Simulation summary

Within HSE06 on r2SCAN geometries, a Zn atom (bonded to 4 O; 2.79 Å from the defect) at an O vacancy (charge +2; the missing O was bonded to 4 Zn; nearest metals Zn at 1.5 Å, Zn at 1.9 Å, Zn at 2.8 Å, Zn at 2.9 Å and Zn at 3.0 Å) in amorphous indium zinc oxide with an atomic In:Zn ratio of 1:3 (remark: such values missed their lab check; a learned potential made the glass; includes a lasting rearrangement of the glass) is found to have a ⁶⁷Zn quadrupolar coupling constant C_Q of 26.0 MHz. A Zn atom (bonded to 4 O; 3.68 Å from the defect) at interstitial H (charge -1; as H on metal; nearest metals Zn at 1.6 Å, Zn at 1.7 Å, Zn at 2.5 Å, Zn at 3.0 Å and Ga at 3.0 Å) in amorphous gallium zinc oxide with an atomic Ga:Zn ratio of 1:5 was studied in HSE06 on r2SCAN geometries (remark: such values missed their lab check; a learned potential made the glass; usually not the lowest form at this charge; includes a lasting rearrangement of the glass), where its ⁶⁷Zn quadrupolar coupling constant C_Q equals -36.1 MHz. A Zn atom (bonded to 4 O; 2.82 Å from the defect) at interstitial H (charge -1; as H on metal; nearest metals Zn at 1.7 Å, Zn at 1.7 Å, Zn at 2.8 Å, Zn at 3.1 Å and Ga at 3.2 Å) in amorphous gallium zinc oxide with an atomic Ga:Zn ratio of 1:1 was studied in r2SCAN (remark: such values missed their lab check; a learned potential made the glass; usually not the lowest form at this charge), where its ⁶⁷Zn quadrupolar coupling constant C_Q equals -21.1 MHz and its asymmetry ηQ of the quadrupole coupling tensor equals 0.89. Within HSE06 on r2SCAN geometries, a Zn atom (bonded to 5 O; 3.86 Å from the defect) at an O vacancy holding one H (charge -1; as H on metal; the missing O was bonded to 3 Ga; nearest metals Ga at 1.5 Å, Ga at 1.9 Å, Ga at 2.0 Å, Zn at 2.5 Å and Zn at 3.4 Å) in amorphous gallium zinc oxide with an atomic Ga:Zn ratio of 1:2 (remark: such values missed their lab check; a learned potential made the glass; it may ionize in a larger cell; metals trap two of the electrons, and in HSE06 such forms are almost never as stable as charge +1) is found to have a ⁶⁷Zn quadrupolar coupling constant C_Q of 11.8 MHz. Within LAK on r2SCAN geometries, a Zn atom (bonded to 5 O; 2.59 Å from the defect) at interstitial H (charge -1; as a hydroxyl; nearest metals Zn at 2.4 Å, Zn at 2.4 Å, Zn at 2.4 Å, Zn at 2.6 Å and Zn at 2.7 Å) in amorphous In-Zn oxide (In:Zn = 1:5) (remark: such values missed their lab check; a learned potential made the glass; metals trap two of the electrons, and in HSE06 such forms are almost never as stable as charge +1; includes a lasting rearrangement of the glass) is found to have a ⁶⁷Zn quadrupolar coupling constant C_Q of 18.2 MHz. Within HSE06 on r2SCAN geometries, a Zn atom (bonded to 4 O at 1.92 to 2.07 Å) in amorphous In-Ga-Zn oxide (In:Ga:Zn = 1:3:6) (defect-free, quenched sample 7) (remark: such values missed their lab check; a learned potential made the glass) is found to have a ⁶⁷Zn quadrupolar coupling constant C_Q of 25.2 MHz. A Zn atom (bonded to 5 O at 2.00 to 2.17 Å) in amorphous In-Ga-Zn oxide (In:Ga:Zn = 2:1:3) (defect-free, quenched sample 5) was studied in HSE06 on r2SCAN geometries (remark: such values missed their lab check; a learned potential made the glass), where its ⁶⁷Zn quadrupolar coupling constant C_Q equals 17.7 MHz. A Zn atom (bonded to 4 O at 1.95 to 2.14 Å) in amorphous indium zinc oxide with an atomic In:Zn ratio of 1:2 (quenched sample no. 7, free of defects) was studied in HSE06 on r2SCAN geometries (remark: such values missed their lab check; a learned potential made the glass), where its ⁶⁷Zn quadrupolar coupling constant C_Q equals 24.0 MHz. A Zn atom (bonded to 4 O at 1.93 to 2.04 Å) in amorphous indium zinc oxide with an atomic In:Zn ratio of 2:1 (quenched sample no. 8, free of defects) was studied in HSE06 on r2SCAN geometries (remark: such values missed their lab check; a learned potential made the glass), where its ⁶⁷Zn quadrupolar coupling constant C_Q equals 33.1 MHz. A Zn atom (bonded to 4 O; 2.46 Å from the defect) at an O vacancy holding two H (charge +2; as one H on metal and a hydroxyl; the missing O was bonded to 2 Ga and 2 Zn; nearest metals Ga at 1.7 Å, Ga at 2.3 Å, Zn at 2.4 Å, Zn at 2.5 Å and Ga at 3.5 Å) in amorphous gallium zinc oxide with an atomic Ga:Zn ratio of 2:1 was studied in r2SCAN (remark: such values missed their lab check; a learned potential made the glass), where its ⁶⁷Zn quadrupolar coupling constant C_Q equals 47.9 MHz and its asymmetry ηQ of the quadrupole coupling tensor equals 0.48.